Calculated properties

WMoN<sub>2</sub> in Pmm2 ((010)-plane biaxial strain: +1.5%) was studied in GGA-PBEsol, where its computed electronic band gap equals 0.00 eV.
Within rSCAN, SnCO4 in Cc (remark: doubtful: it includes the strain energy of another functional's geometry) is found to have an E<sub>f</sub> of -1.35 eV atom⁻¹.
InGaPAs in P3m1 was studied in PET-MAD-S 1.6 (machine-learned potential), where its Voigt–Reuss–Hill shear modulus equals 34.05 GPa, its Young's modulus (Voigt–Reuss–Hill average) equals 86.87 GPa, its elastic stiffness c11 equals 109.0 GPa, its elastic stiffness c12 equals 44.29 GPa, its elastic stiffness c13 equals 32.49 GPa and its elastic stiffness c33 equals 145.9 GPa.
PdNi in P-3m1 ((0001)-plane biaxial strain: -1%) was studied in MACE-MPA-0 (machine-learned potential), where its strain energy per atom equals 2.795 meV per atom and its mean in-plane stress (negative in compression) equals -3.455 GPa.
GeSi<sub>5</sub>N<sub>8</sub> in Pm ((001)-plane biaxial strain: -1.6%) was studied in GGA-PBEsol, where its a-axis lattice constant equals 7.555 Å, its b-axis lattice constant equals 2.892 Å, its lattice parameter c equals 7.742 Å, its volumetric mass density equals 3.653 g cm⁻³, its nearest-neighbor distance averaged over all atoms equals 1.732 Å and its d<sub>min</sub>(Si–first shell) equals 1.718 Å.
In2Ga2Se3Te in Cm (+2% biaxial strain in the (100) plane) was studied in PBE+D3(BJ), where its a-axis lattice constant equals 16.26 Å, its b-axis lattice constant equals 4.069 Å, its lattice parameter c equals 7.064 Å, its volumetric mass density equals 5.270 g cm⁻³, its nearest-neighbor distance averaged over all atoms equals 2.572 Å and its d<sub>min</sub>(Se–first shell) equals 2.490 Å.
AgIn<sub>3</sub>O<sub>2</sub> in R-3m was studied in GGA-PBEsol, where its volume per atom equals 21.1 A^3/atom.
Within GGA-PBEsol, ThFe2 in Fd-3m (at 3 GPa) is found to have a near-Fermi-level density of states (DOS, window half-width ≈ 0.2 eV) of 1.380 states/eV per atom, a spin polarisation in the vicinity of the Fermi level of -50.51 % and a largest atomic spin magnetic moment of 1.568 μ_B.
Within rigid-ion Morse (force field), CaSrTi<sub>2</sub>O<sub>6</sub> in Pmm2 (+1.5% uniaxial strain parallel to [100]) (remark: doubtful) is found to have a strain energy per atom of 1.497 meV per atom and a σ<sub>uniaxial</sub> (tensile > 0) of 2.669 GPa.
NbAg in Pmma (constrained to the MoAg lattice) was studied in r²SCAN, where its near-Fermi-level density of states (DOS, window half-width ≈ 0.2 eV) equals 0.531 states/eV per atom and its mean magnitude of the group velocity on the Fermi surface equals 5.076 10⁵ m/s.
cubic CsSnBr3 in Pm-3m (+2.4% biaxial strain in the (111) plane, other dimensions held) was studied in GLLB-SC, where its computed lowest direct band-gap energy E<sub>dir</sub> equals 1.072 eV.
A two-dimensional (2D) nanosheet of Hf<sub>4</sub>Se<sub>3</sub>S<sub>3</sub>Te<sub>2</sub> was studied in PBE+D3(BJ), where its computed electronic band gap equals 0.00 eV.
Within GGA-PBEsol, TaWCN in Pmm2 (+2% biaxial strain in the (001) plane) is found to have a near-Fermi-level density of states (DOS, window half-width ≈ 0.2 eV) of 0.070 states/eV per atom, a strain energy per atom of 21.61 meV per atom and a mean in-plane stress (negative in compression) of 16.18 GPa.
Within GGA-PBEsol, Cu<sub>6</sub>GeGa in Pmm2 is found to have a near-Fermi-level density of states (DOS, window half-width ≈ 0.2 eV) of 0.279 states/eV per atom.
Within PET-OMAD-S (machine-learned potential), Sc<sub>4</sub>InYN<sub>6</sub> in Cm is found to have a volume per atom of 11.9 A^3/atom.
Within HSE06@PBE, In<sub>3</sub>GaO<sub>6</sub> in R3 (-1.2% uniaxial strain parallel to [0001]) is found to have a computed lowest direct band-gap energy E<sub>dir</sub> of 2.803 eV.
Within SevenNet-0 (machine-learned potential), W<sub>5</sub>Ge<sub>3</sub> in P6<sub>3</sub>/mcm ((10-10)-plane biaxial strain: -1%) is found to have a volume per atom of 15.6 A^3/atom.
In the lab, AgGaS2 (I-42d) shows a formation enthalpy of -0.7846 eV/atom (298 K, EMF). Within MACE-MPA-0 (machine-learned potential), AgGaS<sub>2</sub> in R3m is found to have an E<sub>f</sub> of -0.35 eV atom⁻¹.
A two-dimensional (2D) nanosheet of VSe<sub>2</sub> was studied in r²SCAN, where its work function Φ equals 5.09 eV.
Within GGA-PBE, IrCu3Al8 in C222 (+3% biaxial strain in the (010) plane) is found to have a volume per atom of 15.7 A^3/atom.
Within mBJ, CaSrHf<sub>2</sub>O<sub>6</sub> in P4/mmm (at a pressure of 2.5 GPa) is found to have a computed lowest direct band-gap energy E<sub>dir</sub> of 5.582 eV.
HfTaS2Se2 in Pm was studied in PBE+D3(BJ), where its volume per atom equals 21.1 A^3/atom.
K<sub>2</sub>CuBiBr<sub>6</sub> in Fm-3m was studied in GGA-PBE, where its a-axis lattice constant equals 11.05 Å, its volumetric mass density equals 4.081 g cm⁻³, its nearest-neighbor distance averaged over all atoms equals 2.924 Å, its d<sub>min</sub>(Cu–first shell) equals 2.648 Å and its d<sub>max</sub> from Cu to its first coordination shell equals 2.648 Å.
Hf<sub>2</sub>TiCN<sub>2</sub> in Imm2 was studied in SevenNet-0 (machine-learned potential), where its volume per atom equals 11.3 A^3/atom.